Simulation summary

Q: What does r2SCAN give for CoPt(100) surface (P4/nmm) (10.7 Å thick)?
A: The E_vac − E_F is 4.86 eV.